DFT results

Task: estimate the PBEsol on r2SCAN+rVV10 geometries result for a rutile TiO₂ supercell (12 formula units) containing 1 oxygen vacancy and 2 In substituting for Ti (lowest arrangement found, stress-free, space group Pm, the ideal rutile cell's axes a ≤ b) (remark: not checked against measurements; the rutile cell can't hold a distortion that may lower it).
Answer: average BEC of In along a 3.66 e, ⟨Z*bb⟩ of In 3.66 e, mean Born effective charge Z*cc of In 4.09 e, average BEC of Ti along a 5.56 e, ⟨Z*bb⟩ of Ti 5.56 e and mean Born effective charge Z*cc of Ti 6.41 e

Q: What does PBEsol on r2SCAN+rVV10 geometries give for the anatase polymorph of TiO₂ with substitution of 1 Ti by In and 1 O by Cl in every 8 formula units (lowest arrangement found, stress-free, space group P1, the ideal anatase cell's axes a ≤ b) (remark: not checked against measurements; functionals give different forms of the anatase cell)?
A: The average BEC of In along a is 3.82 e, the ⟨Z*bb⟩ of In is 3.24 e, the mean Born effective charge Z*cc of In is 3.83 e, the average BEC of Ti along a is 6.07 e, the ⟨Z*bb⟩ of Ti is 4.95 e and the mean Born effective charge Z*cc of Ti is 5.22 e.

Q: What does PBEsol on r2SCAN+rVV10 geometries give for In/Sb co-substituted rutile TiO₂ (1 In and 1 Sb per 8 f.u., each replacing one Ti) (lowest arrangement found, stress-free, space group Cm, the ideal rutile cell's axes a ≤ b) (remark: not checked against measurements)?
A: The average BEC of In along a is 3.80 e, the ⟨Z*bb⟩ of In is 3.80 e, the mean Born effective charge Z*cc of In is 3.91 e, the average BEC of O along a is -2.75 e, the ⟨Z*bb⟩ of O is -2.75 e and the mean Born effective charge Z*cc of O is -3.24 e.